DFT results

- orthorhombic O6 Pb1 Sr1 Zr2 (#38), lattice parameters set to BaSrZr2O6 values: vdW-DF2 conduction-band effective mass 1.19 mₑ
- GeC (P3m1): r²SCAN conduction-band effective mass 0.42 mₑ